First-principles data

crystal & symmetry & functional & ΔH$_{f}$ [eV/atom] \\
\hline
Ag3F & P21/m & DFT-r2SCAN & -0.58 \\
C17H15CdNO6 & C2/c & r2SCAN+rVV10 & -0.33 \\
BaZnV2O7 & P21/c & DFT-r2SCAN & -2.65 \\
C$_{12}$H$_{11}$IN$_{2}$O & P$\bar{1}$ & r2SCAN+rVV10 & -0.08 \\
RbCdSb & P4/nmm & r2SCAN+rVV10 & -0.51 \\
SrLa$_{2}$Mg$_{9}$ & R$\bar{3}$m & DFT-r2SCAN & -0.10 \\
MgCrSiO$_{5}$ & C2/c & r2SCAN+U & -2.66 \\
C$_{19}$H$_{12}$O$_{2}$S & P$\bar{1}$ & r2SCAN+rVV10 & -0.07 \\
MgIr$_{4}$B$_{4}$ & P4$_{2}$/nmc & DFT-r2SCAN & -0.30 \\
MgGaCrO4 & P4122 & r2SCAN+U & -2.56 \\
CuIr$_{2}$O$_{6}$ & P321 & DFT-r2SCAN & -0.77 \\
Nb4SnB3 & P63/mmc & DFT-r2SCAN & -0.59 \\
La$_{4}$Bi$_{3}$N$_{2}$ & C2/m & r2SCAN+rVV10 & -1.24 \\
Tl$_{2}$ZnGeTe$_{4}$ & I$\bar{4}$2m & r2SCAN+rVV10 & -0.33 \\
Pr5Sn3 & I4/mcm & DFT-r2SCAN & -0.81 \\
Tl$_{2}$AgVSe$_{4}$ & Fddd & r2SCAN+rVV10 & -0.56 \\